Formula; Space group; System; Functional; Remark; Ionisation energy [eV]
CuGeO3 (copper metagermanate); C2/m; 2D sheet, 2 layers; HSE06+D3; not the ground state; 8.2
LaSeTeTl(11-20); R3m; 4.5 Å film; hybrid DFT (HSE06); -; 5.3
Cd2HgS5Zn2(010); Cm; 6.0 Å film; DFT (PBEsol); -; 5.8
CdS4SeZn4(100); I-4m2; 3.9 Å film; r²SCAN+D4; -; 6.1
Ag2SrTe2(11-20); P-3m1; 6.9 Å film; vdW-DF-C09; -; 4.3
Cl2I2MgRb2(100); I4/mmm; 7.6 Å film; r²SCAN+rVV10; -; 5.5
BGa3N3P(11-20); P3m1; 6.4 Å film; HISS; -; 5.9
Cl3CsK2(010); Immm; 6.6 Å film; HSE12; -; 7.1